{"compound": "trigonal Ru5Co7", "space_group": "P3m1, #156", "method": "DFT (PBEsol)", "magnetic moment [μB/atom]": 0.8}